crystal & symmetry & method & result & expt. \\
\hline
wurtzite-derived BeSiN₂ & - & r2SCAN & density ρ 3.24 g/cm³; energy above the convex hull of competing phases -143 meV atom⁻¹; cohesive energy 5.91 eV per atom & density = 3.24 g/cm³ (298 K, X-ray) \\
La₂FeTiPN₃ & #129 & r2SCAN & density ρ 6.08 g/cm³; energy above the convex hull of competing phases -63 meV atom⁻¹; cohesive energy 5.90 eV per atom & - \\
copper gallium aluminum oxide CuGaAl₂O₅ & #31 & r2SCAN & density ρ 4.99 g/cm³; energy above the convex hull of competing phases 60 meV atom⁻¹; cohesive energy 5.58 eV per atom & - \\
molybdenum nickel iridium silicide MoNiIrSi₂ & #62 & r2SCAN & density ρ 10.18 g/cm³; cohesive energy 5.68 eV per atom; DOS at E_F 0.502 per eV per atom & - \\
Y₂MgSiO₆ & #14 & r2SCAN+U & density ρ 5.24 g/cm³ & - \\
Ti3W2B4C3 & P-6m2 & r2SCAN & density ρ 8.58 g/cm³; energy above the convex hull of competing phases 133 meV atom⁻¹; cohesive energy 7.12 eV per atom; DOS at E_F 0.33 per eV per atom & - \\
manganese silicide MnSi₂ & #64 & r2SCAN & density ρ 4.73 g/cm³; energy above the convex hull of competing phases 22 meV atom⁻¹; cohesive energy 4.40 eV per atom; DOS at E_F 0.09 per eV per atom & MnSi2 (phase not stated): density = 5.24 g/cm³ (286 K) \\
zirconium tin silicide Zr₆SnSi₂ & #11 & r2SCAN & density ρ 6.38 g/cm³; energy above the convex hull of competing phases 74 meV atom⁻¹; cohesive energy 5.87 eV per atom; DOS at E_F 0.67 per eV per atom & - \\
intermetallic CoRu₃Ga₄ & #123 & r2SCAN & density ρ 10.17 g/cm³; energy above the convex hull of competing phases 43 meV atom⁻¹; cohesive energy 4.66 eV per atom; DOS at E_F 0.75 per eV per atom & - \\
V₂SiO₆ & #136 & r2SCAN+U & density ρ 4.59 g/cm³; energy above the convex hull of competing phases 61 meV atom⁻¹ & - \\
manganese indium gallium arsenide Mn₃InGaAs₄ & #6 & r2SCAN+rVV10 & density ρ 6.15 g/cm³; energy above the convex hull of competing phases 45 meV atom⁻¹; cohesive energy 3.51 eV per atom; DOS at E_F 0.32 per eV per atom & - \\
strontium lanthanum antimonide Sr₃La₂Sb₄ & #62 & r2SCAN & density ρ 5.39 g/cm³; energy above the convex hull of competing phases 34 meV atom⁻¹; cohesive energy 3.97 eV per atom & - \\
cesium mercury sulfide Cs₂HgS₂ & #139 & r2SCAN+rVV10 & density ρ 4.21 g/cm³; energy above the convex hull of competing phases 30 meV atom⁻¹; cohesive energy 2.71 eV per atom & - \\
ordered Sc₀.₇₅Al₀.₂₅N & #186 & r2SCAN & density ρ 3.96 g/cm³; energy above the convex hull of competing phases 158 meV atom⁻¹; cohesive energy 6.24 eV per atom & - \\
Ge₂SiS₆ & #84 & r2SCAN+rVV10 & density ρ 2.91 g/cm³; energy above the convex hull of competing phases 26 meV atom⁻¹; cohesive energy 3.98 eV per atom & - \\
ZnNiSb₂S₅ & #6 & r2SCAN+rVV10 & density ρ 4.16 g/cm³; energy above the convex hull of competing phases 141 meV atom⁻¹; cohesive energy 3.43 eV per atom & - \\